At the DFT-r2SCAN level, the (100) surface of LaPdBi [F-43m] (remark: may be polar) shows a surface energy of 0.85 J/m^2.
According to r2SCAN+U+rVV10, the (010) surface of ZnFeSi2O6 [C2/c] has a surface energy of 0.99 J/m^2.
According to DFT-r2SCAN, ScHfNb₂C₄ (011̄8) [No. 160] has a surface energy of 1.57 J/m^2.
According to DFT-r2SCAN, YPt₈P₂ (1 1 2̄) [No. 12] has a surface energy of 1.55 J/m^2.
According to DFT-r2SCAN, Mg₃Al₄Mo(HPO₄)₄(PO₄)₄·8H₂O (1 1̄ 1) [No. 1] (remark: perhaps lowered by a distortion) has a surface energy of 0.60 J/m^2.
According to DFT-r2SCAN, Co₂RuSn (3 3 1) [No. 225] has a surface energy of 1.55 J/m^2.
According to r2SCAN+rVV10, YOs₂SiC (1 1 2) [No. 63] has a surface energy of 2.12 J/m^2.
According to DFT-r2SCAN, half-Heusler ZrRhSb (1 0 0) has a surface energy of 1.78 J/m^2.
At the DFT-r2SCAN level, AcIr₂Zn₄ (2 0 1) [No. 136] shows a surface energy of 1.28 J/m^2.
At the DFT-r2SCAN level, cubic strontium metagermanate (3 1 0) shows a surface energy of 1.24 J/m^2.
According to DFT-r2SCAN, La₁₁BiGa₂₀O₄₈ (1 0 0) [No. 22] has a surface energy of 1.22 J/m^2.
At the DFT-r2SCAN level, Ba₃Ga₂N₄ (1 0 1) [No. 52] shows a surface energy of 0.83 J/m^2.
According to r2SCAN+rVV10, Mg₃Hg₁₂FeS₁₆ (0 0 1) [No. 217] has a surface energy of 0.67 J/m^2.
According to DFT-r2SCAN, thorium digermanide (1 1 0) [No. 65] has a surface energy of 0.99 J/m^2.
According to DFT-r2SCAN, BiIn₂Te₃ (0 1 0) [No. 71] has a surface energy of 0.21 J/m^2.
According to DFT-r2SCAN, the (110) surface of UFeIr2 [P4/mmm] has a surface energy of 2.20 J/m^2.
According to DFT-r2SCAN, CuAl2-type Ta₂Ni (0 0 1) [No. 140] (spin-restricted) has a surface energy of 2.95 J/m^2.
According to DFT-r2SCAN, Li₃Nd₃Te₂O₁₂ (2 1 1) [No. 230] has a surface energy of 1.44 J/m^2.
According to DFT-r2SCAN, ScMo₂O₆ (1 0 1) [No. 136] has a surface energy of 1.17 J/m^2.
At the r2SCAN+rVV10 level, La₃Si₂O (1 1 2) [No. 2] (remark: perhaps lowered by a distortion) shows a surface energy of 0.88 J/m^2.
According to DFT-r2SCAN, C15 HoRh₂ (1 1 1) has a surface energy of 1.99 J/m^2.
According to r2SCAN+rVV10, La₅Ge₄ (1 0 0) [No. 62] has a surface energy of 1.07 J/m^2.
According to DFT-r2SCAN, PtCuSn₂ (011̄1) [No. 164] has a surface energy of 1.05 J/m^2.
According to r2SCAN+rVV10, Au₂TlBi₂ (1 0 2) [No. 129] has a surface energy of 0.48 J/m^2.